Simulation summary

Compound, Symmetry, Case, Theory, a-axis lattice constant [Å], c [Å], Density [g/cm³], Average nearest-neighbour interatomic distance [Å], Mean V-site bond distance (CN = 12) [Å]
VRhCoZn, I-4m2, at 20 GPa, r2SCAN, 3.786, 6.415, 10.05, 2.481, 2.546